DFT (LDA) predicts that Hf3S2Se2Te2 [P3m1] has a near-Fermi-level density of states (DOS, window half-width ≈ 0.2 eV) of 0.238 states/eV per atom.

OFR2 gives Ir2Rh3Ag [P3m1] a near-Fermi-level density of states (DOS, window half-width ≈ 0.2 eV) of 1.252 states/eV per atom.

mBEEF gives Al₆Ga₂Mn [P6̄2m, hexagonal] (+2% uniaxial strain along [0001], other dimensions held) (remark: doubtful) a near-Fermi-level density of states (DOS, window half-width ≈ 0.2 eV) of 0.327 states/eV per atom.

DFT (r2SCAN) predicts that SrAu3 [R-3m] has a near-Fermi-level density of states (DOS, window half-width ≈ 0.2 eV) of 0.277 states/eV per atom and a Fermi velocity averaged over the Fermi surface of 8.177 10⁵ m/s.

MN12-SX gives MgTaCo2 [Fm-3m] (on the lattice of MgTaIr2) a near-Fermi-level density of states (DOS, window half-width ≈ 0.2 eV) of 0.511 states/eV per atom, an electron spin polarization in an energy window around E_F of 10.33 % and a maximum local spin moment of 1.740 Bohr magnetons.

DFT (r2SCAN) predicts that MoRu [R-3m] has a near-Fermi-level density of states (DOS, window half-width ≈ 0.2 eV) of 0.980 states/eV per atom and a Fermi velocity averaged over the Fermi surface of 5.694 10⁵ m/s.

DFT (PBEsol) predicts that La2Pd3CuIn4 [P-4m2] (on the lattice of La2Pd3CuAl4) (remark: doubtful) has a near-Fermi-level density of states (DOS, window half-width ≈ 0.2 eV) of 0.576 states/eV per atom.

MS1 predicts that Ta4AlW5 [P4/mmm] has a near-Fermi-level density of states (DOS, window half-width ≈ 0.2 eV) of 0.714 states/eV per atom.